DFT results

r2SCAN gives Fe4Ge2Lu (space group Pnnm) an average formation energy E_f for a vacancy set of 1.62 eV.
r2SCAN gives CoTa5 (space group Cmmm) a ΔHf of -0.03 eV atom⁻¹.
r2SCAN+rVV10 gives a Ba2S4Ti(001) slab (space group Pnma) an ionization potential (IP) of 4.85 eV.
r2SCAN gives a double perovskite calcium orthotellurate(10-2) slab an ionization potential (IP) of 4.93 eV.